Calculated properties

Within ωB97M-V/SMD//B3LYP-D4 with no outer waters, the aqueous conversion of [Nb(SO4)(OH)3(H2O)2] (distorted octahedral, singlet, ligand bound by 1 sulfuryl O) to [NbO(SO4)(OH)(H2O)3] (octahedral, singlet, ligand bound by 1 sulfuryl O) (balanced by liquid water; ligand, in any protonation state: sulfate) (remark: not checked against measurements) is found to have a standard Gibbs free energy change at 25 °C of 3.4 kJ mol⁻¹.
the aqueous conversion of [Cd(C6H5O7)(H2O)5]⁻ (capped trigonal prismatic, singlet, ligand bound by 1 alcohol OH and 1 carboxyl O, protonated at coordinated alcohol O) to [Cd(C6H5O7)(H2O)4]⁻ (capped octahedral, singlet, ligand bound by 1 alcohol OH and 2 carboxyl O, protonated at coordinated alcohol O) (balanced by liquid water; ligand, in any protonation state: citrate) was studied in ωB97M-V/SMD//B3LYP-D4 with no outer waters (remark: not checked against measurements), where its standard Gibbs free energy change at 25 °C equals -1.2 kJ mol⁻¹.
the aqueous conversion of [Cd(NH2OH)(OH)(H2O)4]⁺ (octahedral, singlet, ligand bound by 1 amine N, protonated at O on N) to [Cd(NH2OH)(OH)(H2O)3]⁺ (trigonal bipyramidal, singlet, ligand bound by 1 amine N, protonated at O on N) (balanced by liquid water; ligand, in any protonation state: hydroxylamine) was studied in LC-ωPBE-D3(BJ)/SMD//B3LYP-D4 with no outer waters (remark: not checked against measurements), where its standard Gibbs free energy change at 25 °C equals 1.9 kJ mol⁻¹.
the aqueous conversion of [SiF4(H2O)2] (octahedral, singlet) to [SiF4] (tetrahedral, singlet) (atom balance closed with H2O(liq)) was studied in ωB97M-V/SMD//B3LYP-D4 with no outer waters (remark: not checked against measurements), where its standard Gibbs free energy change at 25 °C equals 11.1 kJ mol⁻¹.
Within LC-ωPBE-D3(BJ)/SMD//B3LYP-D4 with no outer waters, the aqueous conversion of [Ga(C3H2O4)2(H2O)2]⁻ (octahedral, singlet, ligand bound by 4 carboxyl O) to [Ga(C3H2O4)(C3H3O4)(OH)(H2O)2]⁻ (octahedral, singlet, ligand bound by 3 carboxyl O, protonated at carboxyl O) (balanced by liquid water; ligand, in any protonation state: malonate) (remark: not checked against measurements) is found to have a standard Gibbs free energy change at 25 °C of 34.5 kJ mol⁻¹.
Within PBE0-D3(BJ)/SMD//B3LYP-D4 with no outer waters, the aqueous conversion of [Cu(HO2)3(H2O)]⁻ (square planar, doublet, ligand bound by 3 O, protonated at O ×3) to [Cu(HO2)2(H2O2)(OH)(H2O)]⁻ (square pyramidal, doublet, ligand bound by 2 O and 1 OH, protonated at O ×3 and coordinated O) (balanced by liquid water; ligand, in any protonation state: peroxide) (remark: not checked against measurements) is found to have a standard Gibbs free energy change at 25 °C of 24.8 kJ mol⁻¹.
the aqueous conversion of [Zn(C2O4)(OH)(H2O)2]⁻ (distorted trigonal bipyramidal, singlet, ligand bound by 2 carboxyl O) to [Zn(C2O4)(OH)(H2O)]⁻ (tetrahedral, singlet, ligand bound by 2 carboxyl O) (balanced by liquid water; ligand, in any protonation state: oxalate) was studied in r2SCAN-D4/SMD//B3LYP-D4 with no outer waters (remark: not checked against measurements), where its standard Gibbs free energy change at 25 °C equals 0.8 kJ mol⁻¹.
Within PBE0-D3(BJ)/SMD//B3LYP-D4 with no outer waters, the aqueous conversion of [Zn(C2H3O3)(H2O)4]⁺ (octahedral, singlet, ligand bound by 1 alcohol OH and 1 carboxyl O, protonated at coordinated alcohol O) to [Zn(C2H3O3)(H2O)5]⁺ (octahedral, singlet, ligand bound by 1 carboxyl O, protonated at alcohol O) (balanced by liquid water; ligand, in any protonation state: glycolate) (remark: not checked against measurements) is found to have a standard Gibbs free energy change at 25 °C of 3.8 kJ mol⁻¹.
Within PBE0-D3(BJ)/SMD//B3LYP-D4 with no outer waters, the aqueous conversion of [Ta(C4H3O6)(OH)3]⁻ (distorted octahedral, singlet, ligand bound by 1 alcohol O and 2 carboxyl O, protonated at alcohol O) to [Ta(C4H3O6)(OH)3(H2O)]⁻ (octahedral, singlet, ligand bound by 1 alcohol O and 1 carboxyl O, protonated at alcohol O) (balanced by liquid water; ligand, in any protonation state: L-tartrate) (remark: not checked against measurements) is found to have a standard Gibbs free energy change at 25 °C of 17.6 kJ mol⁻¹.
the aqueous conversion of [Hf(C6H5O7)(OH)2(H2O)2]⁻ (capped trigonal prismatic, singlet, ligand bound by 1 alcohol O and 2 carboxyl O, protonated at carboxyl O) to [Hf(C6H5O7)(OH)2(H2O)3]⁻ (dodecahedral, singlet, ligand bound by 1 alcohol O and 2 carboxyl O, protonated at carboxyl O) (balanced by liquid water; ligand, in any protonation state: citrate) was studied in ωB97M-V/SMD//B3LYP-D4 with 12 explicit outer waters and a learned potential's vibrations (remark: not checked against measurements; unsure by about 10 kJ/mol), where its standard Gibbs free energy change at 25 °C equals 4.0 kJ mol⁻¹.
the aqueous conversion of [Fe(H3SiO4)(H2O)5]⁺ (octahedral, quintet, ligand bound by 1 O, protonated at O ×3) to [Fe(H3SiO4)(H2O)4]⁺ (trigonal bipyramidal, quintet, ligand bound by 1 O, protonated at O ×3) (balanced by liquid water; ligand, in any protonation state: silicate) was studied in LC-ωPBE-D3(BJ)/SMD//B3LYP-D4 with no outer waters (remark: not checked against measurements), where its standard Gibbs free energy change at 25 °C equals -1.6 kJ mol⁻¹.
the aqueous conversion of [Ga(C2H4NO2)(OH)(H2O)3]⁺ (octahedral, singlet, ligand bound by 1 amine N and 1 carboxyl O) to [Ga(C2H4NO2)(OH)(H2O)2]⁺ (trigonal bipyramidal, singlet, ligand bound by 1 amine N and 1 carboxyl O) (balanced by liquid water; ligand, in any protonation state: glycinate) was studied in LC-ωPBE-D3(BJ)/SMD//B3LYP-D4 with no outer waters (remark: not checked against measurements), where its standard Gibbs free energy change at 25 °C equals 11.2 kJ mol⁻¹.